| formula | space group | theory | remark | energy of mixing from Hf2Zr3VN6 and Hf2Zr3AlN6 in the C2 structure [meV/atom] |
|---|---|---|---|---|
| monoclinic Hf4Zr6AlVN12 | C2 | r2SCAN meta-GGA | doubtful: it includes the strain energy of another functional's geometry | -12.83 |